Calculated properties

crystal & symmetry & system & functional & remark & residual resistivity per atomic percent in the dilute limit [μΩ cm per at.%] \\
\hline
Al3Sc & Pm-3m & added Sc atom, having taken the site of one Al, which it pushed off & r2SCAN + defect scattering theory & not checked against measurements; less reliable, as a host atom has left its site & 26.8 \\
cobalt disilicide (CoSi₂) & Fm-3m & one added atom of germanium, on a Co site, having kicked out the Co atom & r2SCAN + defect scattering theory & not checked against measurements; less reliable, as a host atom has left its site; probably only metastable against splitting into two defects & 16.3 \\